trigonal Al3Sb2As (space group P3m1, #156), germanium-for-aluminum substitution (next to 1 As and 3 Sb), substituted fraction x = 1/12 by PBE (remark: doubtful: the moment doesn't fit the electron count, so bands are partly filled on this k-mesh) → net spin moment of the cell 0.554 μB, largest spin moment on one atom 0.054 μB
In5GaAl2P8 (space group Fmm2) by PBEsol → density 4.211 g/cm³, mean distance to the nearest neighbour 2.427 Å, lattice constant a 8.073 Å, lattice constant b 8.074 Å, lattice constant c 22.88 Å, mean distance from In to its 4 nearest neighbours 2.530 Å